Simulation summary

- Sb3SeS2 (space group P1): rev-vdW-DF2 density 5.162 g/cm³, mean distance to the nearest neighbour 2.592 Å, lattice constant a 5.617 Å, lattice constant b 7.501 Å, lattice constant c 8.716 Å, mean distance from Se to its 2 nearest neighbours 2.713 Å
- SnGePbSi5 (space group Cm): r²SCAN density 4.624 g/cm³, mean distance to the nearest neighbour 2.459 Å, lattice constant a 8.138 Å, lattice constant b 8.211 Å, lattice constant c 5.793 Å, β of the conventional cell 90.33 °
- Au2InZr2 (space group P4_2/mnm, no. 136): r²SCAN density 11.29 g/cm³, mean distance to the nearest neighbour 2.825 Å, lattice constant a 7.577 Å, lattice constant c 7.085 Å, mean distance from Zr to its 14 nearest neighbours 3.202 Å
- Ba2S3Se3Y4 (space group C2/m, no. 12): r²SCAN density 5.195 g/cm³, mean distance to the nearest neighbour 2.889 Å, lattice constant a 22.13 Å, lattice constant b 4.113 Å, lattice constant c 7.148 Å, β of the conventional cell 108.8 °
- Li2TlICl2 (space group I-42m): HSE density 4.195 g/cm³, mean distance to the nearest neighbour 2.620 Å, lattice constant a 5.815 Å, lattice constant c 19.48 Å, mean distance from I to its 2 nearest neighbours 2.829 Å, mean distance from Cl to its 2 nearest neighbours 2.371 Å
- Ga4NbO16Ta3 (space group C2, no. 5): HSE density 7.634 g/cm³, mean distance to the nearest neighbour 1.924 Å, lattice constant a 9.199 Å, lattice constant b 11.16 Å, lattice constant c 6.742 Å, β of the conventional cell 132.6 °
- Ba4HgO6Zn (space group Cc, no. 9): HSE density 6.806 g/cm³, mean distance to the nearest neighbour 2.250 Å, lattice constant a 6.053 Å, lattice constant b 11.61 Å, lattice constant c 12.68 Å, β of the conventional cell 94.03 °
- NaLiCaBr4 (space group Cm): GGA-PBEsol density 3.288 g/cm³, mean distance to the nearest neighbour 2.724 Å, lattice constant a 14.62 Å, lattice constant b 4.202 Å, lattice constant c 7.034 Å, β of the conventional cell 114.5 °
- Cd3Se2Te2Zn (space group C2, no. 5): GGA-PBEsol density 5.797 g/cm³, mean distance to the nearest neighbour 2.568 Å, lattice constant a 13.71 Å, lattice constant b 6.168 Å, lattice constant c 6.163 Å, β of the conventional cell 116.2 °
- Cu4FeGa6Mn (space group I4/mmm, no. 139): GGA-PBEsol density 8.552 g/cm³, mean distance to the nearest neighbour 2.523 Å, lattice constant a 4.163 Å, lattice constant c 17.55 Å, mean distance from Fe to its 8 nearest neighbours 2.473 Å, mean distance from Mn to its 8 nearest neighbours 2.473 Å
- HfS4Sn (space group Imma, no. 74): r²SCAN density 5.019 g/cm³, mean distance to the nearest neighbour 2.550 Å, lattice constant a 7.295 Å, lattice constant b 7.346 Å, lattice constant c 10.51 Å, mean distance from Hf to its 6 nearest neighbours 2.556 Å
- Na2LiTeF (space group P4/mmm): GGA-PBEsol density 3.553 g/cm³, mean distance to the nearest neighbour 2.437 Å, mean distance from Na to its 2 nearest neighbours 2.303 Å, mean distance from Li to its 2 nearest neighbours 2.198 Å